Computed values

formula & space group & theory & result \\
\hline
In5Se5Cl & P21/m & r2SCAN + spin-orbit coupling & valence spin splitting 0.00 meV; valence spin splitting coefficient α 0.00 eV Å; conduction spin splitting 0.00 meV; conduction spin splitting coefficient α 0.00 eV Å \\
Ni4Ca2Ge3 & Cmce & r²SCAN & absorption of a small sphere in water (400 to 700 nm) 25 μm²/μm³; absorption of a small sphere in water (700 to 1350 nm) 5.9 μm²/μm³ \\